Computed values

* ordered Sb2Te1.5Se1.5 (Cm, #8): r²SCAN+rVV10 E_exfol 19.5 meV Å⁻²
* CsRb2I2 (P-3m1, #164): rev-vdW-DF2 E_exfol 17.9 meV Å⁻², ionisation energy of a free-standing layer 2.59 eV, 2D magnetization M2D of a freestanding layer 0 μB per nm², calculated Eg(monolayer) − Eg(bulk) 0.00 eV, vacuum-level shift from one side of a freestanding layer to the other 0.00 eV
* FeOBr (Pca21, #29): r²SCAN+U+rVV10 E_exfol 13.0 meV Å⁻²
* Tl2S (P63/mmc, #194): r²SCAN+rVV10 E_exfol 19.4 meV Å⁻², ionisation energy of a free-standing layer 5.03 eV, 2D magnetization M2D of a freestanding layer 0 μB per nm², calculated ΔE (lowest direct gap − fundamental gap, free-standing 1L) 0.00 eV, calculated Eg(monolayer) − Eg(bulk) 2.03 eV
* Sb3SeS3 (P-1, #2): r²SCAN+rVV10 E_exfol 19.5 meV Å⁻², ionisation energy of a free-standing layer 4.84 eV, 2D magnetization M2D of a freestanding layer 0 μB per nm², calculated Eg(monolayer) − Eg(bulk) 0.00 eV, vacuum-level shift from one side of a freestanding layer to the other 0.00 eV
* SnS2 (P63/mmc, #194): r²SCAN+rVV10 E_exfol 19.5 meV Å⁻², ionisation energy of a free-standing layer 6.69 eV, 2D magnetization M2D of a freestanding layer 0 μB per nm², calculated ΔE (lowest direct gap − fundamental gap, free-standing 1L) 0.33 eV, calculated Eg(monolayer) − Eg(bulk) 0.66 eV
* KSn4S8 (C2/m): r²SCAN+rVV10 E_exfol 17.5 meV Å⁻²
* ordered Sn0.8Ge0.2S2 (R-3m, #166): r²SCAN+rVV10 E_exfol 7.6 meV Å⁻², ionisation energy of a free-standing layer 6.78 eV, 2D magnetization M2D of a freestanding layer 0 μB per nm², calculated ΔE (lowest direct gap − fundamental gap, free-standing 1L) 0.00 eV, calculated Eg(monolayer) − Eg(bulk) 0.17 eV